DFT results

When NaCl-type BaSe (at 1 GPa) is calculated with vdW-DF2, the calculated bandgap energy is 2.5 eV. When BaSe (Fm-3m) at ambient pressure is measured, the band gap is 3.7 eV. We ran SevenNet-l3i5 (machine-learned potential) on Ta2S5 (#65) and found that its ΔE_f is -0.7 eV/atom. We ran GGA-PBE on TaCo4Al (#164) (spins ferromagnetic) and found that its net magnetic moment μ is 0.3 μ_B/atom. We ran GGA-PBE on Nd2Fe4Co13 (#160) and found that its lattice parameter a is 8.404 angstrom and its lattice constant c is 12.28 angstrom. When ZrOSe (#198) is calculated with GGA-PBEsol, the atomic volume is 16 A^3/atom. When MgZnO2 (#5) is calculated with GGA-PBEsol, the relative energy vs. C2/m ordering is 0.794 meV/atom. When W2Mo (#69) (+0.75% uniaxial strain along [010]) is calculated with SCAN, the average DOS within approximately ±0.2 eV of the Fermi level is 0.453 states/eV per atom and the mean Fermi speed is 8.081 10⁵ m/s. We ran GW (G0W0@PBE) on Ti2Ni2AlP (#160) (on the lattice of Ti2Pt2AlP) and found that its calculated direct gap E_g,dir is 0.671 eV.